Crystal & Space group & System & Method & Remark & Result \\
\hline
W2RuB2 & P4/mbm & neutral B vacancy, 30-atom cell & r2SCAN meta-GGA & - & DOS near EF (about ±0.4 eV) 0.579 states/eV per atom \\
HfTa2Mn3 & P4/mmm & (110) surface, 6.5 Å film & r2SCAN meta-GGA & - & magnetization M 0.80 μB per atom \\
Hf2Te3 & R-3, #148 & - & vdW-DF-cx & - & DOS near EF (about ±0.2 eV) 0.446 states/eV per atom \\
PtNi2 & - & (001) film, about 11 Å thick & PBEsol+DMFT & - & largest persistent d-electron local moment in the paramagnet 0.613 μB; max. instantaneous d moment 1.066 μB; quasiparticle mass renormalisation 2.235 \\
ordered Ge5Sn1.5Si0.5C & Cm, #8 & - & r2SCAN meta-GGA & - & computed band gap 0.00 eV \\
ordered Hf0.5Zr0.5SnO4 & Pm, #6 & neutral Zr on the Sn site (site 1 of 2), 24-atom cell, from the pure elements & r2SCAN meta-GGA & - & defect formation enthalpy ΔHf -6.15 eV \\
Y5Ir4Ni & P4/mmm, #123 & (110) surface, 9.4 Å film & BLYP & - & computed band gap 0.00 eV \\
Mo3Al8 & C2/m, #12 & Au-on-Mo substitution (11-fold site), 16.7% Au & WC & - & DOS near EF (about ±0.4 eV) 0.324 states/eV per atom \\
Al5GaP4As2 & Cm & - & HSE06 hybrid DFT & - & crystal density 3.120 g/cm3; mean distance to the closest neighbouring atom 2.381 Å; a 20.34 Å; length of lattice vector b 3.916 Å; c lattice constant 6.780 Å; lattice angle β of the conventional cell 109.4 degrees \\
CePd2In & P63/mmc & Ag substituting for In, 1 in 8 & r2SCAN meta-GGA & doubtful: it includes the strain energy of another functional's geometry & substitution energy 0.30 eV \\
VPt4SSe9 & P3m1, #156 & Te-on-Se substitution (site 8 of 9), 1 in 27 & PBEsol+DMFT & - & largest persistent d-electron local moment in the paramagnet 1.646 μB; max. instantaneous d moment 2.264 μB \\
Ca2MnN3 & P-1, #2 & (001) surface, 17.3 Å film & BEEF-vdW & - & computed band gap 0.00 eV \\
mcbirneyite (copper(II) orthovanadate) & - & Si-on-vanadium substitution, 1 in 4 & DFT (PBEsol) & doubtful: the moment doesn't fit the electron count, so bands are partly filled on this k-mesh & DOS near EF (about ±0.4 eV) 0.319 states/eV per atom; spin polarisation of the electronic states near the Fermi level -14.18 %; net magnetic moment of the simulation cell (spin only) 2.849 μB; maximum spin magnetic moment on a single atom 0.541 μB \\
ordered Mg0.5Zn0.25Cd0.25S0.75Se0.25 & Amm2, #38 & - & MACE-MPA-0 (machine-learned potential) & - & Hill shear modulus 19.59 GPa; aggregate Young's modulus Y (VRH) 52.29 GPa; maximum zone-centre vibrational frequency of the computational cell 303.6 1/cm; Mg2Cd2S3Se–Mg2Zn2S3Se mixing energy (Amm2 endmembers as reference) 22.23 meV/atom; polycrystalline Poisson's ratio ν (Hill average) 0.335; polycrystalline P-wave velocity 4.769 km s⁻¹ \\
La6NbO12 & R-3 & - & r2SCAN meta-GGA & - & a 10.33 Å; c lattice constant 9.920 Å; crystal density 6.076 g/cm3; mean distance to the closest neighbouring atom 2.224 Å; smallest interatomic separation 2.023 Å \\
calcium titanate-type magnesium aluminate & - & Co-on-Mg substitution, 1 in 6 & DFT (PBEsol) & - & computed energy of the lowest unoccupied state relative to the highest occupied state 0.731 eV \\